At the r2SCAN level, Rh6In2Sn3B2 (space group P-62m) shows a Fermi velocity (RMS average) of 5.21 10⁵ m/s.
According to r2SCAN, Pb3MgO4 (space group P63/m) has a V/N of 21.4 Å3/atom.